wurtzite AlN, Ir on the Al site, charge +1, spin 1/2, about C1 symmetry, nucleus: N with 3 Al at 1.87 to 1.92 Å and 1 Ir at 1.99 Å, 1.99 Å from the atom with the most spin | HSE06 | ¹⁴N isotropic hyperfine coupling constant 10.2 MHz | dipolar hyperfine coupling T of ¹⁴N (A∥ = A_iso + 2T) 6.40 MHz | e²Qq/h (¹⁴N) 2.64 MHz | nuclear quadrupole coupling asymmetry η 0.34 | net spin within the atom's Voronoi cell 0.111 electrons | atomic s spin population ρs (PAW sphere) 0.004 electrons
h-BN (P63/mmc), defect pair of Si on the B site and a vacancy on the B sublattice, at the measured lattice, charge -3, spin 1/2, about C1 symmetry, nucleus: N with 2 B at 1.43 Å and 1 Si at 1.80 Å, 1.8 Å from the atom with the most spin | DD-PBE0 on HSE06 geometries | ¹⁴N isotropic hyperfine coupling constant 21.8 MHz | dipolar hyperfine coupling T of ¹⁴N (A∥ = A_iso + 2T) 2.46 MHz | e²Qq/h (¹⁴N) -0.68 MHz | net spin within the atom's Voronoi cell 0.050 electrons
wurtzite GaN (P63mc), B on Ga's site next to Zn on Ga's site, charge 0, spin 1/2, about C1 symmetry, nucleus: N with 3 Ga at 1.93 to 1.94 Å, with the most spin | r2SCAN on HSE06 geometries (remark: in a test radical the isotropic part was over 25% off the all-electron value) | ¹⁴N isotropic hyperfine coupling constant 54.7 MHz | dipolar hyperfine coupling T of ¹⁴N (A∥ = A_iso + 2T) 36.2 MHz
beta-N4Si3, defect pair of Hf on the Si site and an O interstitial, charge -1, spin 1/2, about C1 symmetry, nucleus: N with 3 Si at 1.73 to 1.75 Å, 4.84 Å from the atom with the most spin | r2SCAN on HSE06 geometries (remark: this charge is never the stable one; in a test radical the isotropic part was over 25% off the all-electron value) | ¹⁴N isotropic hyperfine coupling constant 3.27 MHz | dipolar hyperfine coupling T of ¹⁴N (A∥ = A_iso + 2T) 1.41 MHz